Within ωB97M-V//r2SCAN+rVV10, N2 on AlN(0001) with 75% of top Al sites capped by NH2 and 25% by NH3 (coverage 1.00 per nm², intact) (remark: not checked against measurements; the slab has an unscreened polarization field) is found to have an adsorption energy (negative if bound) of -0.11 eV.
Within r2SCAN+rVV10, a polar o-phase (Pca21) Hf0.5Zr0.5O2 (100) film with 6 layers of metal ions and vacuum on both sides (polar axis c, Hf and Zr in alternate planes, with 2 × (O replaced by 2 F) on each face per 26 Å² cell) (remark: not checked against measurements) is found to have a polar displacement in the film's middle as a share of the bulk's (along the bulk's direction) of 101 %, a polar displacement of the cations relative to the anions in the film's middle (in-plane magnitude) of 0.290 Å and a polar displacement of the cations relative to the anions in the film's middle (toward the positive face) of 0.006 Å.
MoCl5 adsorbed on a full inhibitor layer of hexafluoroacetylacetone (enol) (bound by Hhfac + NH2* → C5HO2F6* + NH3; 1.7 per nm²), less one molecule per cell, on amorphous Si3N4 with 4.3 NH2 and 4.3 NH per nm² (1.16 nm² cell) was studied in transition-state theory on rev-vdW-DF2//r2SCAN+rVV10 (remark: not checked against measurements; one patch of a glass that a learned potential made; the slab has a lower form; with estimated vibrations), where its Arrhenius activation energy of molecular desorption (400 °C) equals 1.08 eV, its log10 of the rate constant of molecular desorption in s⁻¹ (250 °C) equals 7.5, its log10 of the rate constant of molecular desorption in s⁻¹ (400 °C) equals 9.9 and its log10 of the rate constant of molecular desorption in s⁻¹ (550 °C) equals 11.3.
OH(ads) on clean Ir(111) (coverage 0.98 per nm², intact) was studied in RPBE, where its shortest bond from adsorbate O to surface Ir equals 2.18 Å.
The point defect C_Al in ordered In0.75Al0.25As in P-43m, cubic (an ordered alloy) was studied in DD-RSH-CAM, where its distance from the C atom to its nearest neighbour, As (charge +1) equals 2.08 Å and its displacement of the C atom from the lattice site (charge +1) equals 0.03 Å.
A Zn atom (neighbours O at 1.98, 2.00 and 2.12 Å; H at 1.60 Å; nearest metal Ga at 2.85 Å; 1.6 Å from the defect) at an O vacancy holding one H (charge +1; as H on metal; the missing O was bonded to 2 In, 1 Ga and 1 Zn; nearest metals Zn at 1.9 Å, In at 2.2 Å, Ga at 2.4 Å, In at 2.6 Å and Zn at 3.1 Å) in amorphous In-Ga-Zn oxide (In:Ga:Zn = 2:1:2) was studied in r2SCAN ΔSCF (remark: not checked against measurements; a learned potential made the glass; without the cell's charged background, about 0.2 eV higher per unit of positive charge), where its core-level Zn 2p binding-energy shift (relative to its element's mean in the defect-free film) equals 0.65 eV.
An In atom (neighbours O at 2.13, 2.19, 2.21 and 2.33 Å; H at 1.80 Å; nearest metal Zn at 3.07 Å; 1.8 Å from the defect) at interstitial H (charge -1; as H on metal; nearest metals In at 1.8 Å, In at 2.0 Å, Zn at 3.0 Å, Zn at 3.0 Å and Zn at 3.2 Å) in amorphous indium gallium zinc oxide with an atomic ratio of In:Ga:Zn = 1:1:4 was studied in LAK ΔSCF on r2SCAN geometries (remark: not checked against measurements; a learned potential made the glass; usually not the lowest form at this charge; includes a lasting rearrangement of the glass; without the cell's charged background, about 0.2 eV higher per unit of positive charge), where its core-level In 3d binding-energy shift (relative to its element's mean in the defect-free film) equals 0.26 eV.
An O atom (neighbours In at 2.13 Å (which has 5 O), In at 2.16 Å (6 O), In at 2.22 Å (5 O), In at 2.31 Å (6 O)) in a-InGaO (In:Ga = 3:1) (defect-free, quenched sample 3, 1 eV broadening, energy scale calibrated to ZnO's measured peak) was studied in r2SCAN with half a core hole (remark: such values missed their lab check; a learned potential made the glass), where its onset of the O K-edge absorption (where the cross-section reaches 0.25 Mb) equals 531.52 eV, its centroid of the O K-edge absorption (over 528 to 548 eV) equals 538.21 eV, its peak energy of the O K-edge absorption (1st of 4 peaks) equals 533.5 eV, its peak energy of the O K-edge absorption (2nd of 4 peaks) equals 535.8 eV, its peak energy of the O K-edge absorption (3rd of 4 peaks) equals 539.5 eV and its peak energy of the O K-edge absorption (4th of 4 peaks) equals 546.1 eV.
a polar o-phase (Pca21) HfO2 (110) film with 8 layers of metal ions and vacuum on both sides (polar axis c, 1×2 cell, bare) was studied in PBEsol on r2SCAN+rVV10 geometries (remark: not checked against measurements), where its surface energy (mean of both faces) equals 1.68 J/m2, its energy relative to the bulk monoclinic (P21/c) phase equals 538.7 meV per cation, its energy of the crystal that it was cut from relative to the bulk monoclinic (P21/c) phase equals 60.0 meV per cation and its magnitude of the difference between its faces' vacuum levels equals 0.00 eV.
Within r²SCAN, an In atom (bonded to 6 O; 2.75 Å from the defect) at an O vacancy holding one H (charge +1; as H on metal; the missing O was bonded to 3 In and 1 Ga; nearest metals Ga at 1.9 Å, In at 2.2 Å, In at 2.5 Å, In at 2.8 Å and In at 3.2 Å) in amorphous In-Ga oxide (In:Ga = 1:1) (remark: not checked against measurements; a learned potential made the glass; without the cell's charged background, about 0.2 eV higher per unit of positive charge; with the core hole its sign may differ) is found to have an initial-state In 1s binding-energy shift (relative to its element's mean in the defect-free film) of -0.14 eV and an initial-state In 1s binding-energy shift (relative to the same atom without the defect) of 0.07 eV.
Within LAK, L12 Ir3Nb (r2SCAN structure) is found to have a product ρλ of resistivity and mean free path (constant mean free path) of 13.5 ×10⁻¹⁶ Ω m².
the gas-phase ion-pair formation e⁻ + Ga(C5Me5) → Ga⁺ + C5Me5⁻ + e⁻ was studied in B2GP-PLYP-D3(BJ)//ωB97X-D3(BJ) (remark: not checked against measurements), where its thermochemical threshold energy at 0 K equals 8.18 eV.
Within PBEsol, Ir2LaAs2 in P4/nmm, tetragonal (r2SCAN structure) is found to have a mean Fermi velocity of 4.28 ×10⁵ m/s.
Within r2SCAN+rVV10//PBE0-D3(BJ), the gas-phase reaction Al(CH3CH(CH2)CH3)2Br → AlBr + CH3CH(CH3)CH2CH2CH(CH3)CH3 (remark: not checked against measurements) is found to have a reaction enthalpy at 298 K of 111.9 kJ/mol.
The reaction Mo(NMe2)3* + H2 → MoH(NMe2)2* + HNMe2 on O-Mo(NMe2)3* on amorphous Al2O3 (7.2 OH nm⁻²) formed from Mo(NMe2)4 and O-H* by HNMe2 elimination (1.11 nm² cell) was studied in r2SCAN+rVV10 (remark: one patch of a glass that a learned potential made; the precursor's own reaction is doubtful; the slab has a lower form), where its length of the new Mo-H bond in the product equals 1.73 Å.
W in Im-3m, cubic (under a constant hydrostatic pressure of 8 GPa, in tension along [100], other stresses relaxed, stress and strain counted from the hydrostatic state) was studied in r²SCAN (remark: not checked against measurements), where its ideal tensile strength (first peak of the true stress) equals 34.6 GPa and its engineering tensile strain at the peak stress equals 15 %.
Within CCSD(T)//ωB97X-D3(BJ), gaseous SeOF4 (name: tetrafluorooxoselenium) is found to have an adiabatic electron affinity of 3.46 eV.
Within ωB97M-V//ωB97X-D3(BJ), the gas-phase dissociation SiF3(OtBu) → SiF3 + OtBu (remark: not checked against measurements) is found to have a bond dissociation energy at 0 K of 5.54 eV.
Co3ZrB2 in P6/mmm, hexagonal (r2SCAN structure) was studied in LAK + Boltzmann transport with a constant mean free path (remark: the same calculation in r2SCAN missed its lab check; the lattice has imaginary phonons at 295 K in one or more functionals; the mean Hall coefficient's sign depends on the scattering that is assumed; so anisotropic that a polycrystal's value can lie far from the mean), where its ordinary weak-field Hall coefficient at 295 K (negative if electron-like) (field along a) equals 0.036 ×10⁻¹⁰ m³/C, its ordinary weak-field Hall coefficient at 295 K (negative if electron-like) (field along c) equals 1.24 ×10⁻¹⁰ m³/C and its ordinary weak-field Hall coefficient at 295 K (negative if electron-like) (averaged over directions) equals 0.437 ×10⁻¹⁰ m³/C.
The initial uptake of SiH2Cl2 with no inhibitor on Ge(100)-(2×1), with one H on each dimer atom versus amorphous Al2O3 with 7.2 OH per nm² (precursor at 10 Pa) was studied in transition-state theory on rev-vdW-DF2//r2SCAN+rVV10 (no better than guessing on published processes) (remark: this method missed its lab check on sticking probabilities; first steps on ideal surfaces, not a film's selectivity; one patch of a glass that a learned potential made; the limits are for a further step that takes 1 s or no time; the slab has a lower form; this approach missed its lab check on selectivity; uptake on Al2O3 may be too high), where its lower limit of log10 of the uptake rate on H-terminated Ge over that on Al2O3 (400 °C) equals -12.8, its lower limit of log10 of the uptake rate on H-terminated Ge over that on Al2O3 (500 °C) equals -11.0, its lower limit of log10 of the uptake rate on H-terminated Ge over that on Al2O3 (600 °C) equals -9.6, its upper limit of log10 of the uptake rate on H-terminated Ge over that on Al2O3 (400 °C) equals -10.4, its upper limit of log10 of the uptake rate on H-terminated Ge over that on Al2O3 (500 °C) equals -9.0 and its upper limit of log10 of the uptake rate on H-terminated Ge over that on Al2O3 (600 °C) equals -7.8.
Within r2SCAN + T-matrix and Boltzmann transport, the point defect Sc_Zn in wurtzite ZnO in P63mc, hexagonal (charge +1, no free-carrier scattering, 1e20 defects/cm³) (remark: this method missed its lab check on dopants that give free carriers; the defect's scattering is probably a little low) is found to have a mean phonon-defect scattering rate from the force-constant change alone (1.5 THz) of 2.3 ns⁻¹, a mean phonon-defect scattering rate from the force-constant change alone (2 THz) of 8.3 ns⁻¹, a mean phonon-defect scattering rate from the force-constant change alone (3 THz) of 17 ns⁻¹ and a mean phonon-defect scattering rate from the force-constant change alone (4 THz) of 10 ns⁻¹.
Within ωB97X-D3(BJ), gaseous AsO2Cl⁺ (doublet, cation of: chlorodioxoarsenic) is found to have a shortest As-O distance (center to ligand) of 1.575 Å, a longest As-O distance (center to ligand) of 1.721 Å, a As-Cl distance of 2.028 Å, a smallest Cl-As-O angle of 105 degrees, a largest Cl-As-O angle of 131 degrees and a O-As-O angle of 124 degrees.
Within LAK on r2SCAN geometries, an In atom (with a share of the trapped electrons; neighbours O at 2.11, 2.14, 2.26 and 2.27 Å; nearest metal In at 3.11 Å; 1.75 Å from the defect) at an O vacancy holding one H (charge -1; as H on metal; the missing O was bonded to 4 In; nearest metals In at 1.7 Å, In at 1.9 Å, In at 2.2 Å, In at 3.1 Å and In at 3.7 Å) in amorphous indium gallium zinc oxide with an atomic ratio of In:Ga:Zn = 10:1:1 (remark: such values missed their lab check, which had only other elements; a learned potential made the glass; it may ionize in a larger cell; metals trap two of the electrons, and in HSE06 such forms are almost never as stable as charge +1) is found to have a quadrupole coupling C_Q of ¹¹⁵In of 320 MHz and a field-gradient asymmetry η of 0.80.
Within r2SCAN ΔSCF, a nearest-neighbor C_Si–K_i pair in low quartz (SiO2) (charge +1, atom: C with 4 O at 1.36 to 1.43 Å and 1 K at 2.95 Å, part of the defect) (remark: such values missed their lab check) is found to have a core-level C 1s binding-energy shift (relative to C on Si's site at charge 0) of 0.94 eV, an initial-state part of the C 1s shift (relative to C on Si's site at charge 0) of 0.97 eV and a final-state (screening) part of the C 1s shift (relative to C on Si's site at charge 0) of -0.03 eV.